{"compound": "GaN", "space_group": "P63mc", "system": "ordered alloy with aluminum at a site fraction x = 1/8 on the gallium sublattice, hexagonal wurtzite, P3m1-symmetric Ga7AlN8 cell with no net charge, shear deformation in the (10-10)[-12-10] system, otherwise stress-free", "method": "r2SCAN", "remark": "on a k-mesh that may miss the band edges", "computed bandgap Eg under 17.5% shear deformation (lowest empty minus highest filled level, zero when the guest atom adds free electrons or holes) [eV]": 1.99, "computed bandgap Eg under 21% shear deformation (lowest empty minus highest filled level, zero when the guest atom adds free electrons or holes) [eV]": 1.90, "computed bandgap Eg under 24.5% shear deformation (lowest empty minus highest filled level, zero when the guest atom adds free electrons or holes) [eV]": 1.82, "computed bandgap Eg under 28% shear deformation (lowest empty minus highest filled level, zero when the guest atom adds free electrons or holes) [eV]": 1.76, "computed bandgap Eg under 31.5% shear deformation (lowest empty minus highest filled level, zero when the guest atom adds free electrons or holes) [eV]": 1.72}